DFT results

| Crystal | Space group | Case | Functional | Remark | Density of states within about 0.4 eV of the Fermi level [states/eV per atom] |
|---|---|---|---|---|---|
| Sc5CSe4 | I4/m | Cl substituting for Se, 1 in 12 | r2SCAN-L | - | 0.508 |
| Mg₂Y₂AgAu₃ | I4mm | - | DFT (LDA) | - | 0.554 |
| HfZr₂Ti₅N₈ | R3m | - | DFT-PBEsol | - | 0.387 |
| ZrIBr2 | Ama2 | Cl substituting for I, 1 in 8 | rVV10 | - | 0.641 |
| Ti₃SnH | Pm3̄m | neutral V_H, 35-atom simulation cell | r2SCAN+SOC | - | 0.983 |
| ScWF6 | Fm-3m | Ta substituting for W, 1 in 4 | DFT-PBEsol | doubtful: a missing or small moment may come from starting with too little spin, or none | 0.879 |
| La₂Pd₂Cu | Immm | - | r2SCAN+SOC | - | 0.712 |
| MgLaScIn | F-43m | neutral Mg vacancy, 32-atom cell | DFT-PBEsol | - | 0.855 |